Relaxed structures from a DFT study of Pb on Ge's site at the perfect screw dislocation in Ge (Fd-3m)

They can include metastable forms and reference structures, such as a clean host or a free molecule. Learned potentials proposed many of the starting structures, and made any amorphous part.

The defect in the dipole's cell (Ge575Pb), relaxed in r2SCAN:
576
Lattice="21.2816 -19.7002 2.0054 20.7081 19.7002 -2.014 0 0 16.0607" pbc="T T T"
Ge 30.175 10.256 -1.007
Ge 27.839 9.487 -0.779
Ge 13.869 6.903 -0.657
Ge 13.874 9.362 -0.721
Ge 25.511 6.23 -0.584
Ge 16.191 10.207 -0.582
Ge 23.174 10.294 -0.57
Ge 25.488 13.593 -0.609
Ge 18.554 6.14 -0.488
Ge 20.868 6.986 -0.48
Ge 20.858 9.446 -0.524
Ge 16.189 12.667 -0.548
Ge 23.166 12.754 -0.516
Ge 18.504 13.509 -0.472
Ge 18.585 3.682 -0.342
Ge 18.48 15.968 -0.336
Ge 20.785 16.825 -0.314
Ge 20.722 19.28 -0.057
Ge 16.442 0.38 -0.032
Ge 40.819 0.407 0.001
Ge 14.186 -0.474 0.05
Ge 5.839 0.473 0.085
Ge 30.093 0.547 0.27
Ge 25.75 -3.658 0.417
Ge 14.114 -2.938 0.374
Ge 5.716 2.922 0.375
Ge 36.076 3.622 0.396
Ge 28.083 -2.839 0.546
Ge 33.764 2.754 0.515
Ge 8.048 3.671 0.631
Ge 11.827 -6.294 0.746
Ge 11.835 -3.875 0.668
Ge 8.048 6.15 0.735
Ge 30.468 -6.978 0.877
Ge 31.368 6.994 0.872
Ge 31.368 9.449 0.949
Ge 30.467 -9.443 0.957
Ge 10.363 9.417 1.015
Ge 9.473 -6.984 1.081
Ge 10.363 6.95 1.095
Ge 32.781 -6.17 1.232
Ge 29.019 6.316 1.209
Ge 12.699 10.192 1.239
Ge 32.782 -3.69 1.333
Ge 29.023 3.906 1.282
Ge 26.677 10.293 1.282
Ge 26.675 12.761 1.345
Ge 7.064 -2.773 1.438
Ge 12.753 2.798 1.406
Ge 15.052 6.107 1.4
Ge 17.364 9.402 1.443
Ge 24.348 9.481 1.42
Ge 15.016 13.483 1.448
Ge 22.042 6.173 1.536
Ge 17.372 6.943 1.493
Ge 24.355 7.023 1.452
Ge 19.68 10.246 1.484
Ge 19.67 12.704 1.529
Ge 21.983 13.55 1.517
Ge 4.75 -3.639 1.562
Ge 35.115 -2.94 1.588
Ge 26.718 3.1 1.555
Ge 15.071 3.645 1.552
Ge 10.752 -0.567 1.673
Ge 19.757 2.857 1.702
Ge 22.062 3.712 1.676
Ge 21.951 16.007 1.663
Ge 35.002 -0.491 1.873
Ge 17.533 -0.453 2.039
Ge 24.167 -0.482 2.005
Ge 2.294 0.441 1.987
Ge 12.968 0.37 1.965
Ge 19.833 0.403 1.986
Ge 37.315 0.375 1.982
Pb 26.599 0.456 1.953
Ge 6.974 -0.339 2.115
Ge 20.042 -16.838 2.273
Ge 22.348 -15.983 2.297
Ge 22.209 -3.735 2.312
Ge 17.593 -2.91 2.281
Ge 22.322 -13.525 2.434
Ge 19.94 -7.017 2.442
Ge 15.286 -3.754 2.384
Ge 24.508 -2.893 2.36
Ge 37.26 2.824 2.352
Ge 4.545 3.742 2.388
Ge 17.655 -12.77 2.475
Ge 24.637 -12.684 2.512
Ge 17.642 -10.311 2.528
Ge 24.635 -10.224 2.548
Ge 19.959 -9.473 2.486
Ge 15.303 -6.209 2.524
Ge 22.252 -6.184 2.456
Ge 15.335 -13.61 2.565
Ge 26.958 -6.921 2.627
Ge 10.624 -2.892 2.614
Ge 12.993 -9.488 2.734
Ge 26.952 -9.38 2.69
Ge 12.992 -7.04 2.741
Ge 29.321 -3.656 2.702
Ge 32.548 3.634 2.653
Ge 29.299 -6.13 2.818
Ge 9.201 3.007 2.765
Ge 32.545 6.107 2.797
Ge 30.125 0.585 2.945
Ge 9.102 0.598 3.048
Ge 30.177 10.271 3.016
Ge 33.984 -7.055 3.238
Ge 8.3 -6.128 3.161
Ge 30.192 3.002 3.209
Ge 11.551 6.112 3.173
Ge 8.315 -3.654 3.282
Ge 11.553 3.642 3.317
Ge 27.844 7.029 3.283
Ge 13.866 9.398 3.301
Ge 27.845 9.488 3.271
Ge 31.634 -2.895 3.365
Ge 13.874 6.932 3.366
Ge 16.192 10.215 3.434
Ge 23.171 10.284 3.445
Ge 25.484 13.58 3.394
Ge 18.547 6.131 3.525
Ge 25.51 6.238 3.473
Ge 20.862 6.979 3.532
Ge 20.854 9.438 3.489
Ge 16.183 12.673 3.468
Ge 23.165 12.743 3.496
Ge 18.498 13.517 3.545
Ge 36.287 -3.759 3.593
Ge 3.546 -2.835 3.631
Ge 16.261 2.818 3.62
Ge 25.534 3.788 3.591
Ge 38.593 -2.911 3.695
Ge 23.238 2.894 3.7
Ge 18.573 3.671 3.67
Ge 18.473 15.977 3.684
Ge 20.778 16.829 3.707
Ge 38.542 -0.453 3.935
Ge 3.381 -0.391 3.984
Ge 20.961 -0.422 4.048
Ge 28.089 -0.413 4.019
Ge 16.302 0.371 3.991
Ge 23.233 0.438 4.022
Ge 33.997 0.372 4.011
Ge 40.842 0.403 3.989
Ge 20.698 19.282 3.987
Ge 13.984 -0.491 4.1
Ge 5.638 0.46 4.066
Ge 23.523 -16.806 4.276
Ge 18.865 -16.027 4.317
Ge 18.757 -3.735 4.309
Ge 21.061 -2.88 4.286
Ge 31.79 -0.572 4.301
Ge 18.785 -6.194 4.444
Ge 25.747 -3.646 4.439
Ge 14.11 -2.939 4.389
Ge 5.713 2.923 4.392
Ge 36.07 3.645 4.425
Ge 18.834 -13.568 4.461
Ge 25.809 -13.502 4.522
Ge 21.15 -12.722 4.453
Ge 21.14 -10.262 4.496
Ge 23.46 -9.421 4.541
Ge 16.472 -7.032 4.52
Ge 23.451 -6.96 4.489
Ge 14.166 -12.79 4.623
Ge 16.478 -9.492 4.553
Ge 25.773 -6.114 4.588
Ge 11.778 -3.687 4.644
Ge 28.09 -2.834 4.59
Ge 33.753 2.799 4.566
Ge 28.13 -12.688 4.698
Ge 14.163 -10.333 4.691
Ge 28.131 -10.23 4.713
Ge 11.782 -6.166 4.748
Ge 7.992 3.859 4.687
Ge 8.003 6.279 4.766
Ge 30.469 -6.989 4.9
Ge 31.357 6.949 4.876
Ge 30.461 -9.45 4.969
Ge 10.367 9.426 5.031
Ge 31.356 9.416 4.957
Ge 9.466 -6.964 5.11
Ge 10.358 6.965 5.102
Ge 32.825 -6.3 5.233
Ge 29.04 6.152 5.237
Ge 32.839 -3.881 5.311
Ge 29.044 3.672 5.342
Ge 12.696 10.21 5.285
Ge 26.658 10.321 5.299
Ge 7.075 -2.816 5.419
Ge 15.051 6.091 5.413
Ge 24.338 9.49 5.445
Ge 26.657 12.775 5.367
Ge 12.764 2.758 5.454
Ge 17.371 6.937 5.509
Ge 24.338 7.037 5.482
Ge 17.364 9.4 5.456
Ge 19.683 10.244 5.497
Ge 19.675 12.704 5.54
Ge 15.018 13.485 5.473
Ge 21.99 13.554 5.529
Ge 4.756 -3.66 5.562
Ge 35.117 -2.94 5.603
Ge 26.712 2.921 5.588
Ge 15.079 3.623 5.572
Ge 22.031 6.175 5.552
Ge 9.071 0.551 5.688
Ge 19.75 2.859 5.714
Ge 22.059 3.714 5.685
Ge 21.962 16.013 5.673
Ge 35.2 -0.477 5.93
Ge 26.839 0.471 5.925
Ge 17.512 -0.459 6.012
Ge 6.856 -0.388 5.979
Ge 24.515 -0.396 6.005
Ge 19.786 0.404 5.99
Ge 37.455 0.376 6.009
Ge 12.85 0.324 6.13
Ge 2.29 0.438 6.056
Ge 20.049 -16.843 6.283
Ge 22.354 -15.994 6.308
Ge 22.244 -3.691 6.328
Ge 17.58 -2.913 6.289
Ge 22.328 -13.535 6.448
Ge 15.277 -3.763 6.404
Ge 24.558 -2.84 6.386
Ge 37.281 2.82 6.358
Ge 4.542 3.74 6.402
Ge 17.659 -12.755 6.494
Ge 24.643 -12.693 6.528
Ge 17.651 -10.296 6.546
Ge 19.969 -9.455 6.504
Ge 19.959 -6.996 6.462
Ge 15.298 -6.221 6.532
Ge 22.275 -6.151 6.472
Ge 15.341 -13.595 6.594
Ge 24.633 -10.236 6.563
Ge 26.951 -6.958 6.637
Ge 9.202 2.873 6.632
Ge 12.978 -9.498 6.717
Ge 26.959 -9.423 6.699
Ge 12.976 -7.038 6.705
Ge 29.286 -3.696 6.709
Ge 32.509 3.635 6.704
Ge 29.28 -6.157 6.842
Ge 10.625 -3.021 6.778
Ge 32.523 6.11 6.824
Ge 31.725 -0.62 6.94
Ge 30.172 10.25 7.023
Ge 10.721 -0.612 7.063
Ge 8.278 -6.124 7.188
Ge 31.632 -3.031 7.235
Ge 11.531 6.105 7.179
Ge 27.833 7.029 7.245
Ge 33.979 -7.033 7.306
Ge 8.275 -3.656 7.332
Ge 11.512 3.633 7.299
Ge 13.874 9.361 7.308
Ge 27.837 9.48 7.253
Ge 30.197 2.871 7.371
Ge 13.868 6.903 7.373
Ge 16.19 10.207 7.448
Ge 25.487 13.594 7.423
Ge 18.552 6.14 7.544
Ge 25.52 6.197 7.463
Ge 20.857 9.446 7.508
Ge 23.171 10.299 7.467
Ge 16.19 12.667 7.482
Ge 23.164 12.758 7.518
Ge 36.283 -3.759 7.606
Ge 3.568 -2.839 7.636
Ge 16.28 2.826 7.647
Ge 25.535 3.737 7.596
Ge 20.866 6.985 7.553
Ge 18.504 13.509 7.558
Ge 38.587 -2.909 7.721
Ge 23.227 2.892 7.71
Ge 18.586 3.683 7.69
Ge 18.481 15.967 7.694
Ge 20.785 16.826 7.716
Ge 33.852 0.32 7.875
Ge 38.541 -0.456 8.005
Ge 3.522 -0.391 8.006
Ge 20.975 -0.422 8.013
Ge 27.848 -0.393 8.048
Ge 16.433 0.38 8.007
Ge 23.279 0.434 7.955
Ge 40.82 0.407 8.033
Ge 20.724 19.281 7.973
Ge 14.179 -0.476 8.085
Ge 5.84 0.472 8.115
Ge 23.517 -16.805 8.303
Ge 18.875 -16.02 8.327
Ge 18.752 -3.727 8.318
Ge 21.059 -2.876 8.295
Ge 30.07 0.545 8.312
Ge 14.111 -2.94 8.406
Ge 5.716 2.92 8.405
Ge 36.075 3.623 8.426
Ge 18.842 -13.563 8.473
Ge 25.811 -13.502 8.548
Ge 21.155 -12.72 8.463
Ge 21.144 -10.262 8.509
Ge 16.464 -7.031 8.536
Ge 23.452 -6.962 8.505
Ge 18.78 -6.187 8.457
Ge 25.753 -3.667 8.451
Ge 33.76 2.755 8.549
Ge 14.148 -12.777 8.642
Ge 16.472 -9.491 8.569
Ge 23.461 -9.421 8.554
Ge 25.773 -6.129 8.601
Ge 28.073 -2.823 8.599
Ge 14.145 -10.308 8.704
Ge 11.833 -3.877 8.699
Ge 8.048 3.669 8.661
Ge 28.124 -12.668 8.766
Ge 28.128 -10.215 8.761
Ge 11.825 -6.297 8.777
Ge 8.048 6.148 8.766
Ge 30.469 -6.986 8.915
Ge 31.35 6.968 8.903
Ge 30.467 -9.45 8.991
Ge 10.366 9.409 9.045
Ge 31.357 9.43 8.979
Ge 9.471 -6.989 9.113
Ge 10.364 6.944 9.125
Ge 28.996 6.276 9.239
Ge 32.781 -6.173 9.264
Ge 28.986 3.855 9.317
Ge 12.7 10.19 9.27
Ge 26.676 10.291 9.313
Ge 32.781 -3.693 9.367
Ge 12.751 2.798 9.436
Ge 15.05 6.108 9.431
Ge 24.348 9.476 9.45
Ge 26.674 12.759 9.376
Ge 7.064 -2.773 9.469
Ge 17.37 6.945 9.524
Ge 24.356 7.015 9.482
Ge 17.362 9.403 9.473
Ge 19.678 10.246 9.515
Ge 15.017 13.483 9.478
Ge 21.98 13.556 9.548
Ge 4.749 -3.638 9.593
Ge 35.113 -2.939 9.62
Ge 26.706 2.92 9.609
Ge 15.069 3.646 9.582
Ge 22.042 6.169 9.566
Ge 19.669 12.705 9.56
Ge 10.746 -0.569 9.704
Ge 19.76 2.858 9.733
Ge 22.067 3.709 9.706
Ge 21.95 16.011 9.693
Ge 34.991 -0.489 9.905
Ge 26.629 0.457 9.946
Ge 24.371 -0.398 10.028
Ge 2.296 0.441 10.017
Ge 12.96 0.37 9.996
Ge 19.838 0.403 10.016
Ge 37.309 0.375 10.013
Ge 17.536 -0.454 10.069
Ge 6.972 -0.339 10.147
Ge 20.043 -16.838 10.303
Ge 22.348 -15.983 10.327
Ge 22.235 -3.699 10.339
Ge 17.592 -2.911 10.312
Ge 15.284 -3.756 10.415
Ge 24.542 -2.845 10.385
Ge 37.259 2.824 10.382
Ge 4.546 3.741 10.419
Ge 22.322 -13.525 10.464
Ge 17.657 -12.766 10.505
Ge 24.637 -12.685 10.543
Ge 19.966 -9.461 10.516
Ge 19.954 -7.001 10.472
Ge 22.269 -6.157 10.485
Ge 15.336 -13.608 10.596
Ge 17.648 -10.304 10.558
Ge 24.635 -10.224 10.578
Ge 15.299 -6.213 10.554
Ge 10.622 -2.894 10.644
Ge 26.953 -9.383 10.721
Ge 26.958 -6.925 10.658
Ge 29.314 -3.659 10.734
Ge 32.548 3.638 10.685
Ge 12.984 -9.499 10.764
Ge 12.987 -7.048 10.771
Ge 9.201 3.007 10.796
Ge 32.545 6.108 10.829
Ge 29.298 -6.133 10.853
Ge 30.105 0.591 10.953
Ge 30.175 10.265 11.045
Ge 9.1 0.597 11.08
Ge 8.298 -6.13 11.192
Ge 30.197 3.001 11.238
Ge 11.551 6.111 11.205
Ge 33.986 -7.056 11.269
Ge 8.313 -3.656 11.313
Ge 11.553 3.641 11.348
Ge 27.844 7.021 11.311
Ge 13.866 9.398 11.332
Ge 27.844 9.481 11.299
Ge 31.626 -2.895 11.395
Ge 13.874 6.932 11.397
Ge 25.483 13.581 11.423
Ge 25.521 6.206 11.487
Ge 20.854 9.438 11.518
Ge 16.191 10.215 11.465
Ge 23.169 10.289 11.469
Ge 16.183 12.674 11.498
Ge 23.163 12.746 11.523
Ge 36.287 -3.759 11.622
Ge 16.26 2.818 11.648
Ge 25.54 3.746 11.612
Ge 18.545 6.132 11.554
Ge 20.862 6.978 11.561
Ge 18.497 13.518 11.576
Ge 38.594 -2.911 11.724
Ge 3.546 -2.834 11.661
Ge 23.236 2.894 11.737
Ge 18.573 3.673 11.698
Ge 18.474 15.978 11.714
Ge 20.778 16.831 11.738
Ge 27.974 -0.345 11.875
Ge 38.545 -0.453 11.961
Ge 3.381 -0.39 12.015
Ge 16.296 0.371 12.016
Ge 23.284 0.439 12.025
Ge 33.974 0.371 12.039
Ge 40.843 0.404 12.017
Ge 20.698 19.284 12.017
Ge 13.979 -0.491 12.128
Ge 21 -0.421 12.056
Ge 5.638 0.461 12.098
Ge 23.524 -16.806 12.306
Ge 18.864 -16.027 12.347
Ge 18.762 -3.732 12.336
Ge 21.067 -2.876 12.314
Ge 31.76 -0.57 12.33
Ge 14.108 -2.939 12.419
Ge 5.713 2.923 12.422
Ge 18.834 -13.566 12.491
Ge 21.151 -12.72 12.482
Ge 21.142 -10.259 12.526
Ge 16.474 -7.03 12.549
Ge 23.454 -6.954 12.519
Ge 18.789 -6.19 12.473
Ge 25.745 -3.643 12.46
Ge 36.07 3.645 12.455
Ge 25.809 -13.502 12.553
Ge 16.479 -9.49 12.582
Ge 23.461 -9.417 12.57
Ge 25.775 -6.11 12.618
Ge 28.063 -2.781 12.58
Ge 33.752 2.801 12.597
Ge 14.166 -12.789 12.653
Ge 28.13 -12.689 12.728
Ge 14.164 -10.333 12.721
Ge 28.132 -10.232 12.744
Ge 11.776 -3.689 12.674
Ge 7.992 3.86 12.718
Ge 11.78 -6.168 12.778
Ge 8.003 6.279 12.797
Ge 30.475 -7.001 12.923
Ge 31.359 6.952 12.908
Ge 30.464 -9.458 12.997
Ge 31.357 9.419 12.988
Ge 9.465 -6.968 13.139
Ge 10.358 6.965 13.134
Ge 10.368 9.425 13.062
Ge 32.826 -6.3 13.262
Ge 32.836 -3.88 13.34
Ge 29.044 6.155 13.268
Ge 12.696 10.21 13.316
Ge 26.659 10.32 13.325
Ge 7.074 -2.815 13.45
Ge 29.047 3.676 13.37
Ge 15.051 6.091 13.444
Ge 26.658 12.775 13.394
Ge 12.764 2.759 13.484
Ge 17.371 6.937 13.539
Ge 24.34 7.036 13.487
Ge 17.364 9.4 13.487
Ge 24.339 9.49 13.46
Ge 19.683 10.244 13.527
Ge 15.018 13.485 13.503
Ge 4.756 -3.659 13.593
Ge 35.116 -2.94 13.631
Ge 26.714 2.927 13.625
Ge 15.079 3.624 13.602
Ge 22.033 6.175 13.579
Ge 19.674 12.705 13.57
Ge 21.99 13.554 13.559
Ge 9.071 0.551 13.72
Ge 19.748 2.86 13.741
Ge 22.057 3.714 13.717
Ge 21.962 16.014 13.703
Ge 35.201 -0.476 13.948
Ge 26.839 0.473 13.889
Ge 17.515 -0.459 14.026
Ge 6.856 -0.387 14.011
Ge 24.516 -0.392 14.038
Ge 19.791 0.404 13.99
Ge 37.456 0.377 14.031
Ge 2.29 0.439 14.086
Ge 12.851 0.325 14.16
Ge 20.05 -16.843 14.312
Ge 22.355 -15.993 14.337
Ge 17.581 -2.912 14.315
Ge 15.278 -3.762 14.432
Ge 22.244 -3.689 14.358
Ge 24.558 -2.838 14.41
Ge 37.282 2.82 14.387
Ge 4.542 3.742 14.432
Ge 22.328 -13.533 14.477
Ge 17.66 -12.755 14.524
Ge 19.969 -9.454 14.534
Ge 19.96 -6.995 14.492
Ge 22.276 -6.149 14.502
Ge 15.341 -13.594 14.624
Ge 24.643 -12.691 14.557
Ge 17.651 -10.295 14.575
Ge 24.634 -10.234 14.592
Ge 15.298 -6.22 14.56
Ge 12.979 -9.497 14.747
Ge 26.96 -9.419 14.728
Ge 12.977 -7.037 14.734
Ge 26.953 -6.953 14.665
Ge 29.282 -3.69 14.706
Ge 9.202 2.874 14.663
Ge 32.513 3.64 14.734
Ge 10.626 -3.02 14.807
Ge 29.285 -6.154 14.853
Ge 32.528 6.117 14.855
Ge 31.749 -0.614 14.97
Ge 10.723 -0.612 15.094
Ge 8.278 -6.124 15.217
Ge 11.531 6.108 15.211
Ge 33.979 -7.033 15.335
Ge 31.627 -3.024 15.261
Ge 11.513 3.635 15.331
Ge 27.837 7.037 15.275
Ge 8.276 -3.655 15.361
Ge 30.203 2.88 15.399
Ge 36.283 -3.758 15.634
Ge 25.519 3.784 15.604
Ge 3.567 -2.838 15.666
Ge 16.28 2.826 15.676
Ge 23.225 2.895 15.746
Ge 38.587 -2.909 15.75
Ge 27.931 -0.441 15.935
Ge 33.873 0.32 15.902
Ge 38.539 -0.455 16.031
Ge 3.522 -0.39 16.037
Ge 20.942 -0.425 16.025
Ge 23.235 0.43 15.964
Ge 23.517 -16.804 16.333
Ge 18.749 -3.729 16.347
Ge 21.054 -2.88 16.324
Ge 18.876 -16.02 16.356
Ge 18.842 -13.564 16.502
Ge 21.155 -12.72 16.493
Ge 21.144 -10.263 16.539
Ge 23.451 -6.962 16.535
Ge 18.777 -6.19 16.486
Ge 25.811 -13.5 16.578
Ge 16.473 -9.491 16.598
Ge 23.462 -9.421 16.583
Ge 16.463 -7.031 16.565
Ge 25.774 -6.123 16.63
Ge 14.152 -12.774 16.672
Ge 14.147 -10.305 16.734
Ge 28.124 -12.665 16.796
Ge 28.128 -10.212 16.79
